Simulation summary

| crystal | space group | system | theory | remark | result |
|---|---|---|---|---|---|
| orthorhombic In2Al3P2As3 | Imm2, No. 44 | (100) facet, 4.1 Å thick film | HSE06 | - | VBM depth below vacuum 5.67 eV |
| Pt3TeS4Se | - | 2D sheet | r²SCAN+rVV10 | doubtful | VBM depth below vacuum 5.71 eV |
| trigonal SrMgCu2Zn2 | P-3m1, No. 164 | (11-20) facet, 4.3 Å thick film | r2SCAN | - | work function 3.62 eV |
| rhombohedral Ge2BiGaTe5 | R3m, No. 160 | aluminum incorporated on the germanium sublattice (site 1 of 2), 25% Al substitution | r²SCAN+rVV10 | - | average DOS within approximately ±0.4 eV of the Fermi level 0.287 states/eV per atom |
| hexagonal Au5Ag | P-62m, No. 189 | (10-10) facet, 4.3 Å thick film | PBEsol | - | surface energy σ 1.29 J/m^2 |
| rhombohedral Zr4InTe8 | R-3m, No. 166 | neutral tellurium self-interstitial, supercell size: 26 atoms, reference: pure elements | PBEsol | - | energy of formation 1.15 eV |
| rhombohedral HgZn3S4 | R3m, No. 160 | neutral zinc on the mercury site (site 1 of 2), supercell size: 48 atoms, reference: pure elements | PET-OMat-S (machine-learned potential) | - | energy of formation -1.62 eV |
| monoclinic CoC4N2H8O4 | C2/m, No. 12 | 2D sheet, 2 layers thick | HSE06+D3 | doubtful: two programs disagree under rVV10 | cleavage energy Ecl 0.51 J/m^2 |
| CdZnO2 | Cmmm | neutral O vacancy (next to 2 Cd and 2 Zn), 32-atom cell, from the pure elements | PBEsol | - | energy of formation 2.63 eV |
| tetragonal Fe7Co5PdNi | P4mm, No. 99 | ruthenium incorporated on the cobalt sublattice (site 3 of 5), 20% Ru substitution | rMS-RPBEl | - | average DOS within approximately ±0.4 eV of the Fermi level 0.753 states/eV per atom; spin polarisation in the vicinity of the Fermi level -40.65 %; net magnetic moment of the simulation cell (spin only) 27.4 Bohr magnetons; maximum local spin moment 2.973 Bohr magnetons |
| orthorhombic BaSn2O3 | Pnna, No. 52 | neutral tin self-interstitial, supercell size: 24 atoms, reference: pure elements | TM | doubtful: it includes the strain energy of another functional's geometry | energy of formation 2.50 eV |
| monoclinic TiSnS4 | P21/c, No. 14 | - | HISS | doubtful | calculated direct band gap 1.073 eV |
| Ga2Ti2O7 | P21/c | (010) surface, 14.7 Å film | r2SCAN | - | VBM depth below vacuum 7.58 eV |
| tetragonal MnCo8 | I4/mmm, No. 139 | - | PET-OMat-S (machine-learned potential) | - | single-crystal elastic constant C44 116.9 GPa; Poisson's ratio (Hill) 0.286; longitudinal wave velocity of the polycrystalline aggregate 5.442 km s⁻¹; polycrystalline shear wave velocity 2.978 km s⁻¹; elastic Debye temperature θD 442.6 K |
| orthorhombic TaW2B4 | Immm, No. 71 | (010) facet, 8.0 Å thick film | r2SCAN | - | mean nearest-neighbour distance 2.025 angstrom; distance between the top and bottom atomic planes of the slab 6.478 angstrom; shortest interatomic distance 1.789 angstrom |
| monoclinic GeBiSbTe4 | P2, No. 3 | neutral antimony self-interstitial, 28-site supercell | AM05 | - | calculated energy gap between occupied and unoccupied states 0.000 eV |
| HfAu4Ga | - | film, in (100) orientation,, approximately 7 Å in thickness, {110}-oriented with respect to the parent tetragonal axes | PBEsol | - | work function 4.81 eV |
| tetragonal LaSn2O6 | I-42m, No. 121 | - | r2SCAN | - | volume 14.4 A^3/atom |
| trigonal Ba3SrNb2O9 | P-3m1, No. 164 | - | HSEsol | - | calculated widest band gap in the vicinity of the Fermi level 4.562 eV; calculated energy gap between occupied and unoccupied states 4.562 eV |
| tetragonal Ni2AuSn | I4/mmm, No. 139 | arsenic incorporated on the tin sublattice, 1/8 substitution | SevenNet-l3i5 (machine-learned potential) | doubtful: it relaxed to a cell whose proportions differ from the given one's by over 8% | substitution energy E_sub 0.47 eV |
| monoclinic Ti3Mo5 | C2/m, No. 12 | - | r2SCAN | - | shortest interatomic distance 2.663 angstrom |
| trigonal InAl2As2Sb | P3m1, No. 156 | neutral antimony vacancy (next to 1 Al and 3 In), 48-site supercell | HSEsol | doubtful | net magnetic moment of the simulation cell (spin only) 0.031 Bohr magnetons; maximum local spin moment 0.016 Bohr magnetons |
| tetragonal Na2BaSiSe4 | I-42m, No. 121 | (100) facet, 7.4 Å thick film | HSE06 | - | VBM depth below vacuum 6.44 eV |
| LiRuO3 | Pnma | - | BEEF-vdW | doubtful: it includes the strain energy of another functional's geometry | formation energy from the elements -1.30 eV per atom |
| La4Se3S5 | P1 | - | GAM | - | volume 25.7 A^3/atom |
| tetragonal Pt4Ni5 | I4/mmm, No. 139 | - | PBEsol+DMFT | - | maximum long-time d-shell magnetic moment in the paramagnetic phase 0.369 Bohr magnetons; largest instantaneous d-electron local moment 1.065 Bohr magnetons; quasi-particle mass in units of the bare band mass 1.784 |
| La2PtGa | P21/m | neutral N interstitial, 32-atom cell | r²SCAN+D3(BJ) | - | average DOS within approximately ±0.4 eV of the Fermi level 0.816 states/eV per atom |
| tetragonal La4Sb3Bi | I4/mmm, No. 139 | - | r2SCAN | - | lattice parameter a 6.588 angstrom; c 13.17 angstrom |
| tetragonal Lu4HfN4 | I4/m, No. 87 | - | r2SCAN | - | average DOS within approximately ±0.4 eV of the Fermi level 0.341 states/eV per atom |
| tetragonal Ti2RuNiSb2 | I-42d, No. 122 | (110) facet, 6.3 Å thick film | r2SCAN | doubtful: the gap is so narrow that the bands may be crossed or inverted | calculated direct band gap 0.095 eV |
| monoclinic K2SnBr4 | C2/m, No. 12 | (110) facet, 8.1 Å thick film | HISS | - | calculated band gap Eg 4.20 eV |
| Ba2AuP | R3m | S substituting for P, 1 in 7 | HSE06 | - | calculated widest band gap in the vicinity of the Fermi level 1.012 eV; net magnetic moment of the simulation cell (spin only) 1 Bohr magnetons; maximum local spin moment 0.015 Bohr magnetons |